Computed values

HSE06+rVV10 on r2SCAN+rVV10 geometries run on single molybdenum atom on free-standing graphene with a triple vacancy (remark: not checked against measurements; may not be converged; leaving the opening costs more) finished: barrier to pass through the sheet from where it lands = 0.25 eV
r2SCAN+rVV10 run on one Hf atom on free-standing graphene with a hexavacancy (one ring removed) (remark: not checked against measurements; the atom falls into the opening, which then holds it; leaving the opening costs more) finished: barrier to pass through the sheet from where it lands = 0.00 eV
HSE06+rVV10 on r2SCAN+rVV10 geometries run on Zn single atom on suspended monolayer h-BN with a single V_B defect (remark: not checked against measurements; leaving the opening costs more) finished: barrier to pass through the sheet from where it lands = 0.65 eV
HSE06+rVV10 on r2SCAN+rVV10 geometries run on one K atom on free-standing monolayer h-BN with a single N vacancy (remark: not checked against measurements) finished: barrier to pass through the sheet from where it lands (from above) = 7.72 eV, barrier to pass through the sheet from where it lands (from below) = 7.72 eV
r2SCAN+rVV10 run on one Ta atom on free-standing monolayer 1H-WSe2 with two Se vacancies, one in each face and as close as they can be (remark: not checked against measurements; leaving the opening costs more) finished: barrier to pass through the sheet from where it lands = 2.16 eV
r2SCAN+rVV10 run on single Zn atom on free-standing ML 1T-SnS2 with a top-bottom S vacancy pair at the shortest possible separation (remark: not checked against measurements) finished: barrier to pass through the sheet from where it lands = 0.54 eV
r2SCAN+rVV10 run on one Ag adatom on freestanding perfect h-BN monolayer with the in-plane lattice expanded by 6% biaxially (remark: not checked against measurements) finished: barrier to pass through the sheet from where it lands = 6.03 eV
HSE06+rVV10 on r2SCAN+rVV10 geometries run on lone tin atom on a free-standing one-layer 1H-MoS2 membrane with a top-side S vacancy dimer (remark: not checked against measurements; assumes that the spin changes freely) finished: barrier to pass through the sheet from where it lands (from above) = 5.35 eV, barrier to pass through the sheet from where it lands (from below) = 3.79 eV
RPBE on r2SCAN+rVV10 geometries run on lone Pt atom on free-standing trigonal-prismatic (1H) monolayer MoS2 with two O replacing the stacked S pair of one column (remark: not checked against measurements) finished: barrier to pass through the sheet from where it lands = 4.31 eV
rev-vdW-DF2 on r2SCAN+rVV10 geometries run on one Sc atom on free-standing monolayer 1H-WS2 with two neighbouring empty S columns (remark: not checked against measurements) finished: barrier to pass through the sheet from where it lands = 3.22 eV
r2SCAN+rVV10 run on single Mo atom on free-standing monolayer 1H-MoS2 with one S of the top layer substituted by O (remark: not checked against measurements; a trap on the path costs more to leave; from below, a trap on the path costs more to leave; assumes that the spin changes freely) finished: barrier to pass through the sheet from where it lands (from above) = 2.26 eV, barrier to pass through the sheet from where it lands (from below) = 2.15 eV
rev-vdW-DF2 on r2SCAN+rVV10 geometries run on one W adatom on freestanding perfect h-BN monolayer with the in-plane lattice expanded by 4% biaxially (remark: not checked against measurements; assumes that the spin changes freely) finished: barrier to pass through the sheet from where it lands = 2.62 eV